Simulation summary

formula  symmetry  case  method  remark  result
the gas-phase dissociation IrOCl3 → IrCl3 + O  -  -  ωB97M-V//ωB97X-D3(BJ)  not checked against measurements  bond dissociation energy at 0 K 3.66 eV
free-standing (010) slab of antipolar orthorhombic (Pbca) ZrO₂ with 6 cation layers  -  bare slab, lateral cell dimensions optimized, areas based on the original cut, indices in the 10.1 × 5.3 × 5.1 Å basis  r2SCAN+rVV10  not checked against measurements  effective coordination number in cation layer 1 (counted from the surface, mean of both faces) 5.1; effective coordination number in cation layer 2 (counted from the surface, mean of both faces) 6.7; effective coordination number in cation layer 3 (counted from the surface, mean of both faces) 6.8
[SiF₅(H₂O)]⁻ + F⁻ = [SiF₆]²⁻ + H₂O (aqueous)  -  -  PBE0-D3(BJ)/SMD//B3LYP-D4 with no outer waters  the same calculation in ωB97M-V/SMD missed its lab check; the method's mean absolute error on like measurements is 8.8 log units  log10 of the binding constant at 25 °C 15.3
Al(C₂H₅)₂Cl on the Al-terminated (110) surface of Al₃Ta  -  -  r2SCAN+rVV10//rev-vdW-DF2  the same calculation in rev-vdW-DF2 missed its lab check; some starts fell apart, so it may be short-lived  adsorption energy (negative if bound) -1.86 eV; formation energy (against Al(s), CH4(g), HCl(g) and H2(g)) 0.15 eV
clean (0001) facet of Ru  -  reaction Hf(MeCp)2Me(OMe) → C14H19HfO* + H* (by C-H scission; Hf(MeCp)2Me(OMe) = methoxo(methyl)bis(methylcyclopentadienyl)hafnium) at a full inhibitor layer of butanal (bound by butanal → C4H7O* + ½ H2; 3.8 per nm²), supercell area 1.57 nm², p_gas = 10 Pa  transition-state theory on optB88-vdW//r2SCAN+rVV10  not checked against measurements; the inhibitors move aside, over an unknown barrier; with estimated vibrations  Arrhenius activation energy of the reaction from the adsorbed state (250 °C) 1.54 eV; log10 of the rate constant of the reaction from the adsorbed state in s⁻¹ (250 °C) -4.3; log10 of the reaction probability per collision (250 °C) -14.3
CHCCHCHCC/Mo(111)  -  -  optB88-vdW//rev-vdW-DF2  the same calculation in rev-vdW-DF2 missed its lab check  formation energy (against CH4(g) and H2(g)) 4.71 eV
clean α-Al₂O₃(0001)  -  ligand transfer O* + MoF6 → O-MoF5* + F*, which hands F to a top Al atom (originally bonded to 3 O), lateral cell area of 1.37 nm²  RPBE//r2SCAN+rVV10  not checked against measurements  activation barrier (from the adsorbed state) -0.19 eV; transition-state energy (relative to the separated reactants) -1.34 eV; overall barrier (largest rise from any state to a later one) 0.00 eV
bare CoSi2(111), ending in a Si-Co-Si trilayer  -  surface Si atom (bonded to 3 Co and Si, and to N of the adsorbate; 0.1 Å above the adsorbate-free surface's top heavy atom) beside intact adsorbed Zr(NEtMe)4, coverage 0.91 per nm²  PBEsol ΔSCF on r2SCAN+rVV10 geometries  its lab check passed, but had no case like this  core-level Si 2p3/2 binding energy (from the Fermi level, calibrated to one measured line) 99.55 eV; core-level Si 2p3/2 binding-energy shift (relative to the substrate's own line) -0.03 eV
ZrN  Fm3̄m  Sn impurity, Δμi ≤ 0 and vacancy E_f ≥ 0 as the only bounds on the rich limits, no limits from other compounds  r2SCAN  not checked against measurements  equilibrium activation energy of diffusion as an interstitial, from its most stable site (Zr-rich) 9.33 eV; equilibrium activation energy of diffusion as an interstitial, from its most stable site (N-rich) 11.55 eV
parallel-stacked bilayer H-MoTe₂ (AbA BcB)  -  +4% in-plane biaxial strain, sites labeled bottom to top, uppercase for anions and lowercase for cations  HSE06 on r2SCAN+rVV10 geometries  not checked against measurements  splitting of the top two valence bands at K 78 meV; mean electrostatic potential at the upper layer's atoms minus the lower's -68.7 mV
cubic rocksalt (B1) Ga₀.₇₅Sc₀.₂₅N with 12.5% boron substitution on the cation sublattice  -  σ = 0, single SQS configuration, Ga₃₀Sc₁₂B₆N₄₈  LDA  not checked against measurements  lattice constant a 4.269 Å
Mo₃Al  Pm3̄n  off-center O on the Al site  PBEsol  not checked against measurements  formation energy relative to that of O's most stable site (extreme Mo-rich limit, where a native defect costs no energy) 0.37 eV; formation energy relative to that of O's most stable site (extreme Al-rich limit, where a native defect costs no energy) 2.41 eV; formation energy relative to that of O's most stable site (chemical potentials midway between their two extremes) 1.39 eV
gaseous AlH2(OiPr)  -  name: dihydrido(isopropoxo)aluminium  binary-encounter-Bethe (BEB) theory on Hartree-Fock orbitals with an ωB97M-V threshold  not checked against measurements  total electron-impact ionization cross section at 12 eV 0.271 Å²; total electron-impact ionization cross section at 15 eV 1.38 Å²; total electron-impact ionization cross section at 20 eV 4.32 Å²; total electron-impact ionization cross section at 30 eV 8.62 Å²; total electron-impact ionization cross section at 50 eV 12.1 Å²; total electron-impact ionization cross section at 70 eV 12.9 Å²
N substituting for O at the 180° domain wall on (110) in ferroelectric orthorhombic (Pca2_1) HfO₂  -  with the tetragonal pattern reversed and the polar layers in register, charge -1, defect at (0.25, 0.75, 0.25) of the non-polar parent's cell, 3-fold O site, one defect per 73 Å² of wall  LDA on r2SCAN+rVV10 geometries  not checked against measurements; uncorrected for its images' field, which can attract the wall  binding energy to the wall (positive if they attract) -0.002 eV; size of its energy difference between the two domains 0.000 eV
B-substituted wurtzite Al₀.₇₅Sc₀.₂₅N (12.5% cation-site substitution)  -  σ = 0, single SQS configuration, Al₃₀Sc₁₂B₆N₄₈  LDA  -  static permittivity perpendicular to c (at fixed strain) 11.47; static permittivity along c (at fixed strain) 15.07
pair of neutral Cr and Ga atoms in vacuum  -  lowest-energy electronic state found  scalar-relativistic r2SCAN  -  energy of the next electron configuration found above the lowest (0.5 Å apart) 0.70 eV; energy of the next electron configuration found above the lowest (0.6 Å apart) 0.58 eV; energy of the next electron configuration found above the lowest (0.7 Å apart) 0.54 eV; energy of the next electron configuration found above the lowest (0.8 Å apart) 0.56 eV; energy of the next electron configuration found above the lowest (0.9 Å apart) 0.62 eV; energy of the next electron configuration found above the lowest (1 Å apart) 0.94 eV